Computed values

InGaZnO4 in P2/m, W on In's site next to Zn on Ga's site, Ga and Zn ordered in rows, charge +2, on the In site with 6 O at 2.15 to 2.21 Å | r2SCAN (remark: such values missed their lab check, which had only other elements) | defect-induced change in the 2p binding energy of one zinc atom 1.8 Å from the center of the defect (initial-state model, relative to the perfect crystal) 0.41 eV | defect-induced change in the 2p binding energy of one zinc atom 2.9 Å from the center of the defect (initial-state model, relative to the perfect crystal) 0.50 eV | defect-induced change in the 3d binding energy of one indium atom 3.4 Å from the center of the defect (initial-state model, relative to the perfect crystal) 0.98 eV | defect-induced change in the 3d binding energy of one indium atom 3.8 Å from the center of the defect (initial-state model, relative to the perfect crystal) 1.03 eV | defect-induced change in the 2p binding energy of one zinc atom 4.1 Å from the center of the defect (initial-state model, relative to the perfect crystal) 0.30 eV | defect-induced change in the 2p binding energy of one gallium atom 4.6 Å from the center of the defect (initial-state model, relative to the perfect crystal) 0.14 eV
wurtzite ZnO in P63mc, Sn on Zn's site next to a vacancy of Zn, charge 0 | r2SCAN (remark: such values missed their lab check, which had only other elements) | initial-state Zn 2p core-level shift (CLS) in binding energy vs. pristine bulk, mean over 2 atoms 2.9 Å from the defect centre 0.35 eV | defect-induced change in the 2p binding energy of one zinc atom 3.5 Å from the center of the defect (initial-state model, relative to the perfect crystal) 0.47 eV | defect-induced change in the 2p binding energy of one zinc atom 4.1 Å from the center of the defect (initial-state model, relative to the perfect crystal) -0.41 eV | defect-induced change in the 2p binding energy of one zinc atom 4.2 Å from the center of the defect (initial-state model, relative to the perfect crystal) -0.41 eV | initial-state Zn 2p core-level shift (CLS) in binding energy vs. pristine bulk, mean over 2 atoms 4.3 Å from the defect centre -0.38 eV